{"formula": "Fe2OSe", "sg": "P4/mmm", "xc": "rVV10", "remark": "not the ground state", "electronic density of states near the Fermi level (within about 0.2 eV) [states/eV per atom]": 1.141, "Fermi velocity averaged over the Fermi surface [10⁵ m/s]": 2.640, "spin polarization near the Fermi level [%]": -51.93, "G_VRH [GPa]": 43.07, "Young's modulus E in the Hill approximation [GPa]": 108.3, "max. atomic spin moment ms [Bohr magnetons]": 2.492}
{"formula": "lithium titanium sulfide LiTi₃S₆", "sg": "P-3m1", "case": "+3% biaxial strain in the (0001) plane, other dimensions held", "xc": "PBE+D3(BJ)", "electronic density of states near the Fermi level (within about 0.2 eV) [states/eV per atom]": 0.453, "E_strained − E_unstrained [meV/atom]": 16.89, "average in-plane stress (σxx + σyy)/2 (tensile > 0) [GPa]": 5.006}
{"formula": "ZnTi2P2Cl2", "sg": "Cm", "xc": "vdW-DF-cx+U", "electronic density of states near the Fermi level (within about 0.2 eV) [states/eV per atom]": 0.579}
{"formula": "Au2AgIn", "sg": "Pmm2", "xc": "rev-vdW-DF2", "electronic density of states near the Fermi level (within about 0.2 eV) [states/eV per atom]": 0.265, "Fermi velocity averaged over the Fermi surface [10⁵ m/s]": 11.87}
{"formula": "Si3C2Sn", "sg": "P3m1", "xc": "r2SCAN", "electronic density of states near the Fermi level (within about 0.2 eV) [states/eV per atom]": 0.045}
{"formula": "copper cadmium tin oxide Cu₂CdSnO₄", "sg": "P-3m1", "case": "+0.8% biaxial strain in the (11-20) plane", "xc": "LDA", "remark": "doubtful: the average over energy may be far from the value at the Fermi level itself, and can even change the other way", "electronic density of states near the Fermi level (within about 0.2 eV) [states/eV per atom]": 0.541}
{"formula": "K2ZrMoO6", "sg": "P4/mmm", "case": "at 2 GPa", "xc": "PBEsol", "electronic density of states near the Fermi level (within about 0.2 eV) [states/eV per atom]": 0.111}
{"formula": "zincblende niobium nitride", "sg": "F-43m", "xc": "r2SCAN", "electronic density of states near the Fermi level (within about 0.2 eV) [states/eV per atom]": 0.691, "Fermi velocity averaged over the Fermi surface [10⁵ m/s]": 3.692, "total-energy difference E − E_P63/mmc [meV/atom]": 455.2}
{"formula": "W-Ru-Al compound W₂RuAl₅", "sg": "P4/mmm", "xc": "PBE", "electronic density of states near the Fermi level (within about 0.2 eV) [states/eV per atom]": 0.557}
{"formula": "Au-Bi-In-Sn compound Au₃Bi₃In₂Sn", "sg": "P3m1", "case": "+3% biaxial strain in the (0001) plane", "xc": "PBE", "electronic density of states near the Fermi level (within about 0.2 eV) [states/eV per atom]": 0.470, "average in-plane stress (σxx + σyy)/2 (tensile > 0) [GPa]": 1.527}
{"formula": "lanthanum tungsten molybdenum nitride La₂WMoN₆", "sg": "Pmm2", "case": "-2.4% uniaxial strain along [010]", "xc": "RPBE", "electronic density of states near the Fermi level (within about 0.2 eV) [states/eV per atom]": 0.089}
{"formula": "manganese vanadium phosphide MnVP₂", "sg": "Pmn2₁", "xc": "RPBE", "electronic density of states near the Fermi level (within about 0.2 eV) [states/eV per atom]": 0.738}
{"formula": "PdNi₃GeSi₃", "sg": "Pm", "case": "-1.5% biaxial strain in the (100) plane", "xc": "PBE", "electronic density of states near the Fermi level (within about 0.2 eV) [states/eV per atom]": 0.291, "average in-plane stress (σxx + σyy)/2 (tensile > 0) [GPa]": -3.110}
{"formula": "Au-Pd compound AuPd₃", "sg": "Pm-3m", "case": "on the lattice of AuCu3", "xc": "PBE", "remark": "doubtful", "electronic density of states near the Fermi level (within about 0.2 eV) [states/eV per atom]": 1.108}
{"formula": "chromium vanadium sulfide CrVS₄", "sg": "P-6m2", "case": "+1.5% biaxial strain in the (0001) plane, other dimensions held", "xc": "rev-vdW-DF2", "electronic density of states near the Fermi level (within about 0.2 eV) [states/eV per atom]": 0.395, "spin polarization near the Fermi level [%]": -26.33, "max. atomic spin moment ms [Bohr magnetons]": 0.584}
{"formula": "barium iron hafnium oxide BaFe₂HfO₆", "sg": "P4/mmm", "xc": "PW91", "electronic density of states near the Fermi level (within about 0.2 eV) [states/eV per atom]": 0.472, "spin polarization near the Fermi level [%]": -57.50, "max. atomic spin moment ms [Bohr magnetons]": 2.309}
{"formula": "orthorhombic PtSi", "sg": "Pnma", "case": "+3% uniaxial strain along [001]", "xc": "PBE", "electronic density of states near the Fermi level (within about 0.2 eV) [states/eV per atom]": 0.258}
{"formula": "cubic zirconium nitride", "xc": "optB88-vdW", "electronic density of states near the Fermi level (within about 0.2 eV) [states/eV per atom]": 0.339, "Fermi velocity averaged over the Fermi surface [10⁵ m/s]": 10.06}
{"formula": "yttrium palladium germanide YPdGe", "sg": "F-43m", "xc": "PBEsol", "electronic density of states near the Fermi level (within about 0.2 eV) [states/eV per atom]": 1.137, "Fermi velocity averaged over the Fermi surface [10⁵ m/s]": 2.589}
{"formula": "WRu2Al", "sg": "P4/mmm", "xc": "PBE", "electronic density of states near the Fermi level (within about 0.2 eV) [states/eV per atom]": 0.579, "Fermi velocity averaged over the Fermi surface [10⁵ m/s]": 4.809}
{"formula": "ordered Sn₀.₅Ge₀.₅Pb₃", "sg": "Amm2", "xc": "r2SCAN", "remark": "doubtful", "electronic density of states near the Fermi level (within about 0.2 eV) [states/eV per atom]": 0.438}
{"formula": "NaCl-type cadmium selenide", "xc": "PBEsol", "remark": "doubtful", "electronic density of states near the Fermi level (within about 0.2 eV) [states/eV per atom]": 0.199}
{"formula": "Nb-Mo compound Nb₂Mo₅", "sg": "Fmmm", "case": "+2% uniaxial strain along [100], other dimensions held", "xc": "PBE", "electronic density of states near the Fermi level (within about 0.2 eV) [states/eV per atom]": 0.539}
{"formula": "vanadium hafnium tantalum silicide VHfTa₂Si₂", "sg": "Amm2", "case": "at 6 GPa", "xc": "PBEsol", "electronic density of states near the Fermi level (within about 0.2 eV) [states/eV per atom]": 0.709}